Calculated properties

With DFT-r2SCAN, we obtain for Mg3NiPt2In3 (P-62m) a bandwidth of hyperbolic dispersion of 0.00 eV and a mean interband ε″ (800–2500 nm) of 46.
Calculations on CaLa2Au8 (C2/m) with DFT-r2SCAN yield an unscreened intraband plasma energy of 3.43 eV, a minimum unscreened plasma energy over polarizations of 2.89 eV, a lowest volume plasmon energy Ep of 10.74 eV, a localised surface plasmon Q factor (−ε1/ε2) for 633 nm light of 0.53, a solar absorptance at zero transmittance of 39 % and a visible light transmission (VLT) through a 10 nm film of 36 %.